Computed values

Task: estimate the r2SCAN meta-GGA result for PaGe₂Si (P4/mmm, tetragonal).
Answer: formation energy per atom -0.37 eV per atom

Task: estimate the r2SCAN+U result for FeOF (P31m, trigonal).
Answer: lowest energy among non-FM spin configurations, referenced to FM -232 meV per magnetic atom

Task: estimate the r2SCAN meta-GGA result for ScCoAl₂ (Cmcm, orthorhombic).
Answer: volume per atom 15.7 Å3/atom

Task: estimate the r2SCAN meta-GGA result for AgCo₃CrS₅ (R3m, rhombohedral).
Answer: volume per atom 18.7 Å3/atom

Q: What does r2SCAN meta-GGA give for LaYNi₂P₂ (P3̄m1, trigonal)?
A: The volume per atom is 17.9 Å3/atom.

Task: estimate the r2SCAN meta-GGA result for SrTiWO₆ (F4̄3m, cubic).
Answer: crystal density 5.99 g cm⁻³, formation energy ΔEcp relative to the most competing phases 109 meV/atom and cohesive energy 6.43 eV per atom

Task: estimate the r2SCAN+U result for Mn₇O₁₂ (P1̄, triclinic).
Answer: crystal density 4.62 g cm⁻³ and formation energy ΔEcp relative to the most competing phases 25 meV/atom

Q: What does DFT (PBE) give for BiNp2O2 (I4/mmm)?
A: The volume per atom is 20.2 Å3/atom.

Task: estimate the r2SCAN+D4 result for NH2Cl3 (P21/m).
Answer: net magnetic moment μ 0.00 μB per atom

Task: estimate the r2SCAN+rVV10 result for NaFeSe2 (I-42d).
Answer: volume per atom 25.8 Å3/atom

Q: What does r2SCAN meta-GGA give for CsK2LiSn4 (Cmcm)?
A: The net magnetic moment μ is 0.00 μB per atom.

Q: What does r2SCAN meta-GGA give for Sc₂Tl (P6₃/mmc, hexagonal)?
A: The volume per atom is 23.0 Å3/atom.